Calculated properties

## Ag3In in P63/mmc, (0001) surface, 9.5 Å film
SCAN+rVV10 results
remark: doubtful: it includes the strain energy of another functional's geometry
surface energy σ: 1.0 J m⁻²

## GeSiCSn in Pmm2, (010) surface, 16.9 Å film
PBEsol results
surface energy σ: 1.0 J m⁻²

## L12-ordered CoPt₃(111) surface, 6.6-Å-thick slab
PBEsol results
surface energy σ: 2.0 J m⁻²

## Rb₂LiRhBr₆ (rubidium lithium rhodium bromide) in P-3m1, trigonal, (10-10) surface, 18.9-Å-thick slab
HSE06 results
surface energy σ: 0.1 J m⁻²

## HfNb₂Mo₈ intermetallic in C2/m, monoclinic, (100) surface, 7.8-Å-thick slab
MACE-MPA-0 (machine-learned potential) results
surface energy σ: 2.9 J m⁻²

## CrFe₃Ir₄ intermetallic in I4/mmm, tetragonal, (100) surface, 3.7-Å-thick slab
LDA results
remark: doubtful: it includes the strain energy of another functional's geometry
surface energy σ: 3.6 J m⁻²

## ScPdP (scandium palladium phosphide) in P-62m, hexagonal, (10-10) surface, 17.0-Å-thick slab
PBEsol results
surface energy σ: 1.9 J m⁻²

## SrRuGe3 in I4mm, (100) surface, 11.1 Å film
PBEsol results
surface energy σ: 1.0 J m⁻²